Calculated properties

amorphous SiO2 with a surface OH concentration of 4.1 × 10¹⁴ cm⁻², etch step (*O)2SiF2 + CHF3(g) → (*O)SiF3 + *OCHF2 (CHF3 breaking the Si-O back bond; once the site has reacted with 1 HF), Si site with initial bond lengths Si-F 1.57, 1.58 Å and Si-O 1.60, 1.61 Å, breaking the 1.61 Å bond, 1.45 nm² cell by r2SCAN+rVV10 (remark: this method missed its lab check on barriers; one patch of a glass that a learned potential made; one site of one small amorphous model; the saddle may be that of another motion; the surface is metastable, as it has a lower form) -> activation barrier (from the adsorbed state) 2.35 eV, transition-state energy (relative to the separated reactants) 1.94 eV, reverse barrier 2.36 eV, overall barrier (largest rise from any state to a later one) 2.35 eV
bare Co(0001) slab, reaction Ru(tmm)(CO)3 → C7H5O3Ru* + H* (by C-H scission; Ru(tmm)(CO)3 = tricarbonyl(trimethylenemethane)ruthenium) at a full inhibitor layer of butanethiol (bound by BuSH → C4H9S* + ½ H2; 6.1 per nm²), 1.47 nm² surface unit cell by optB88-vdW//r2SCAN+rVV10 (remark: not checked against measurements; the inhibitors move aside, over an unknown barrier; the top may be a constrained point on the way into the layer) -> transition-state energy (relative to the separated reactants) 6.54 eV, shift of the transition-state energy by the inhibitor (inhibited less uninhibited surface, each at its best site) 8.50 eV
perovskite (SrTiO3)_8 cell with Zn occupying 1 and Nb occupying 2 of the Ti positions, lowest-energy configuration found, zero stress, space group P1, pseudocubic axes with a ≤ b ≤ c by PBEsol (remark: not checked against measurements; functionals give different space groups) -> lattice constant a 3.908 Å, lattice constant b 3.909 Å, lattice constant c 3.968 Å, volume per formula unit 60.61 Å³, mean bond angle at the anions that join octahedra 168.7 degrees
sublimation In2(C7H10F6NO2)2(Me)4(s) → In2(C7H10F6NO2)2(Me)4(g) (C7H10F6NO2 has SMILES COCCNCC([O-])(C(F)(F)F)C(F)(F)F), molecular crystal, space group P21/c, Z = 2 in the primitive cell by rev-vdW-DF2 (remark: this method missed its lab check on differences between like compounds; probably too high, as the crystal has no thermal expansion or disorder) -> sublimation entropy at 298 K and 1 bar 274 J/(mol K)
the aqueous cleavage of the Si-N bond of Si(NH2)3-NHSiH3 (a cluster model of silicon nitride) by HO2⁻ (keeping its O-O bond), 3 further explicit waters, etchant at 1 mol/L, associative path by ωB97M-V/C-PCM//B3LYP-D4 (remark: this method missed its lab check; the change with temperature is unreliable; ωB97M-V's Si-N barriers are far below those from measured etch rates) -> log10 of the Eyring rate per bond in s⁻¹ (80 °C, 1 mol/L of etchant) 1.1
Ru(EtCp)2 adsorbed on Ru(0001) precovered with 7.5 NH per nm², 1.59 nm² surface supercell by RPBE//rev-vdW-DF2 (remark: the same calculation in rev-vdW-DF2 missed its lab check on clean surfaces; it binds differently on the clean surface) -> change in adsorption energy from the clean surface (positive if weaker) -0.15 eV
gaseous Pd(allyl)2, name: bis(allyl)palladium by ωB97M-V//ωB97X-D3(BJ) (remark: not checked against measurements; the ion is at best metastable) -> adiabatic electron affinity -0.06 eV, anion vertical detachment energy 0.79 eV
Si5H12 on clean Cu(111), adsorbed as the whole molecule, 1.14 per square nanometre by r2SCAN+rVV10 (remark: partly dissociated, with a bond stretched by over 18%; at best metastable, as a reacted form is lower in r2SCAN+rVV10) -> deformation energy of the surface 0.18 eV, deformation energy of the adsorbate 4.69 eV, interaction energy of the deformed adsorbate and surface -7.67 eV, nonlocal dispersion term of the adsorption energy -0.94 eV
clean Si(001)-2×1, band of the wag of AsH2 bonded to Si (one mode per cell) at the reacting site after the step AsH3(g) → AsH2* + H* (at the two atoms of one dimer (bare Si and bare Si)), 2.4 nm² cell by PBEsol (remark: not checked against measurements; the product may have lower forms) -> infrared intensity (per cell, field normal to the surface) 3.6 km/mol
gas-phase reaction Si(CH3)3(NHSi(CH3)3) + B(OH)(OSiH3)2 → Si(CH3)3(OB(OSiH3)2) + Si(CH3)3(NH2), second reactant: a molecular model of boron's hydroxyl; surface modeled: silica by transition-state theory with Eckart tunneling on ωB97M-V//ωB97X-D3(BJ) (remark: not checked against measurements) -> log10 of the reaction probability per collision (100 °C, high-pressure limit) -17.6, log10 of the reaction probability per collision (200 °C, high-pressure limit) -15.5, log10 of the reaction probability per collision (300 °C, high-pressure limit) -14.1, log10 of the reaction probability per collision (400 °C, high-pressure limit) -13.2
a-InGaZnO4 with OH coverage of 6.9 nm⁻², C atom (bonded to 3 H and C; one of 3 alike) of intact adsorbed AlEt3, coverage 0.86 × 10¹⁴ cm⁻² by HSE06 ΔSCF on r2SCAN+rVV10 geometries (remark: its lab check passed, but had no case like this; one small patch, and a learned potential made the glass; the surface is metastable, as it has a lower form; at best metastable, as a reacted form is lower) -> core-level C 1s binding energy (from the vacuum level of the adsorbate-free surface, calibrated to one measured line) 289.12 eV
gamma2′-AuCd, c > a > b by RPBE -> lattice constant a 4.884 Å, lattice constant b 3.301 Å, lattice constant c 5.007 Å; vs expt.: a = 4.76 Å (β', oP4, on the paper's own axes)
GaN(0001), with H on three in four of the top Ga atoms, band of the Ga-H stretch of GaH bonded to three N (9 modes per cell), 1.0 nm² supercell by rev-vdW-DF2 (remark: not checked against measurements; the slab has an unscreened polarization field) -> infrared intensity (per cell, field normal to the surface) 230 km/mol
gas-phase reaction ScPh3 → ScPh2 + Ph by r2SCAN-D4//PBE0-D3(BJ) (remark: not checked against measurements) -> bond dissociation enthalpy at 298 K 325.8 kJ/mol
bare W(110), Mo(CO)6 adsorbed on a full inhibitor layer of benzenethiol (bound by PhSH → C6H5* + S* + ½ H2; 2.0 per nm²), 1.48 nm² cell by rev-vdW-DF2//r2SCAN+rVV10 (remark: not checked against measurements) -> molecular adsorption energy (negative if bound) -0.44 eV
AlMe2Cl adsorbed on fluorinated bixbyite In2O3(111), with 3.4 bridging F per nm², adsorbed as the whole molecule, 0.56 per square nanometre by rev-vdW-DF2//r2SCAN+rVV10 (remark: not checked against measurements; at best metastable, as a reacted form is lower in r2SCAN+rVV10) -> adsorption energy (against half a free [AlMe2Cl]2 molecule) -1.39 eV
amorphous In-Ga-O with In:Ga = 2:1, In atom (neighbours O at 2.08, 2.08, 2.14, 2.23 and 2.24 Å; nearest metal Ga at 2.93 Å; 4.87 Å from the defect) at an O vacancy (charge +1; the missing O was bonded to 4 In; nearest metals In at 2.1 Å, In at 2.2 Å, In at 2.3 Å, In at 2.7 Å and Ga at 3.6 Å) by LAK on r2SCAN geometries (remark: not checked against measurements; a learned potential made the glass; the isotropic part lacks core polarization; this form is never the stable one in HSE06) -> isotropic ¹¹⁵In hyperfine coupling 75.5 MHz, principal ¹¹⁵In hyperfine value (smallest in size) 72.7 MHz, principal ¹¹⁵In hyperfine value (middle in size) 72.9 MHz, principal ¹¹⁵In hyperfine value (largest in size) 81.0 MHz
gaseous Hf(NMe2)3(OH), name: tris(dimethylamido)(hydroxo)hafnium by ωB97M-V without VV10//ωB97X-D3(BJ) -> dipole moment 0.48 D
gas-phase reaction Hf(NMe2)3(NEt2) → HfH(NMe2)3 + EtN=CHMe by transition-state theory on CCSD(T)//PBE0-D3(BJ) (remark: not checked against measurements; the saddle lies below the separated products) -> log10 of the high-pressure rate constant in s⁻¹ (200 °C) -5.3, log10 of the high-pressure rate constant in s⁻¹ (300 °C) -2.1, log10 of the high-pressure rate constant in s⁻¹ (400 °C) 0.2
Cp adsorbed on Co/Si-terminated CoSi2(110) by RPBE//rev-vdW-DF2 (remark: the same calculation in rev-vdW-DF2 missed its lab check) -> formation energy (against CH4(g) and H2(g)) 6.56 eV
gaseous ZnEt2, name: diethylzinc (DEZ) by ωB97M-V without VV10//ωB97X-D3(BJ) (remark: not checked against measurements) -> mean static electronic polarizability 11.6 Å³
amorphous In-Ga-Zn oxide (In:Ga:Zn = 1:4:1), Ga atom (bonded to 5 O at 1.87 to 2.04 Å) (the higher in coupling of 2 such), defect-free, quenched sample 1 by r2SCAN (remark: such values missed their lab check; a learned potential made the glass) -> quadrupole coupling C_Q of ⁷¹Ga 20.1 MHz, field-gradient asymmetry η 0.35
Zr (zirconium) [P63/mmc, hexagonal], N–vacancy complex, nitrogen with 5 Zr in its first coordination shell by r2SCAN (remark: not checked against measurements; a site further from the vacancy may bind it more) -> binding energy of interstitial N to the vacancy (positive if they attract, without zero-point energy) -0.53 eV, binding energy of interstitial N to the vacancy (positive if they attract, with zero-point energy) -0.52 eV
interstitial hydrogen in amorphous indium gallium zinc oxide (In:Ga:Zn = 4:2:3), 168-atom cell, configuration 6 by r2SCAN + transition-state theory (remark: a learned potential made the glass; the activation energy is too high, to judge by measurements) -> log10 of the defect's diffusivity in cm²/s (charge +1, at 100 °C) -17.6, log10 of the defect's diffusivity in cm²/s (charge +1, at 200 °C) -14.0, log10 of the defect's diffusivity in cm²/s (charge +1, at 300 °C) -11.8, log10 of the defect's diffusivity in cm²/s (charge +1, at 400 °C) -10.2
gas-phase reaction HN(CH3)2 + cyclo[OSiH2OSiH2OSiH2] → CH3N(CH3)SiH2OSiH2OSiH2OH, second reactant: a molecular model of a siloxane ring of three Si; surface modeled: silica by PBE0-D3(BJ)//ωB97X-D3(BJ) (remark: not checked against measurements) -> activation enthalpy at 298 K (from separated reactants, singlet path) 73.5 kJ/mol
cleavage of hydrogen from surface-bound CH3CCH2, with CH2CCH2 and H both staying adsorbed, on RuAl(100) terminated by aluminum by optB88-vdW//rev-vdW-DF2 (remark: not checked against measurements) -> reaction energy (each species adsorbed separately) 0.07 eV
gaseous SiMe3(OtBu) by PBE0-D3(BJ) -> shortest Si-C distance (centre to ligand) 1.863 Å, longest Si-C distance (centre to ligand) 1.873 Å, Si-O distance (centre to ligand) 1.648 Å, intrinsic atomic orbital charge on the central Si 1.38 e, Bader charge on the central Si 2.97 e
amorphous In-Ga-Zn oxide (In:Ga:Zn = 2:1:2), Ga atom (neighbours O at 1.89, 1.89 and 1.90 Å; H at 1.57 Å; nearest metal Zn at 2.97 Å; 1.57 Å from the defect) at an O vacancy holding two H (charge +2; as one H on metal and a hydroxyl; the missing O was bonded to 3 In and 1 Ga; nearest metals Ga at 1.8 Å, In at 2.3 Å, In at 2.5 Å, In at 2.5 Å and Ga at 3.6 Å) by r2SCAN (remark: not checked against measurements; a learned potential made the glass; without the cell's charged background, about 0.2 eV higher per unit of positive charge; with the core hole its sign may differ) -> initial-state Ga 1s binding-energy shift (relative to its element's mean in the defect-free film) 0.54 eV, initial-state Ga 1s binding-energy shift (relative to the same atom without the defect) 0.28 eV
gas-phase reaction GeH2(NMe3) → GeH2 + NMe3 by PBE0-D3(BJ) -> Ge-N distance to the leaving ligand in the reactant 2.159 Å, total Wiberg-Mayer bond order to the leaving ligand 0.51, relaxed force constant of the bond that breaks 100 N/m, Bader charge on the leaving ligand in the reactant 0.12 e, electronic dissociation energy to unrelaxed fragments 136 kJ/mol
gas-phase dissociation Mn(iPr-amd)⁻ → Mn + iPr-amd⁻, iPr-amd: N,N'-diisopropylacetamidinato by ωB97M-V//ωB97X-D3(BJ) (remark: not checked against measurements) -> dissociation energy at 0 K 1.13 eV
gas-phase dissociative electron attachment e⁻ + GeMe(NH2)3 → GeMe(NH2)2⁻ + NH2 by PBE0-D3(BJ)//ωB97X-D3(BJ) (remark: not checked against measurements) -> thermochemical threshold energy at 0 K 2.36 eV
W→Rh substitution (W in place of Rh) at the Σ3 (112)[1-10] symmetric tilt GB in CsCl-structure RhAl, area per solute atom of 0.87 nm² by RPBE (remark: not checked against measurements) -> Rice-Wang change in the work of separation per solute atom (negative if embrittling) (solute at its most stable site on either fracture surface) 0.82 eV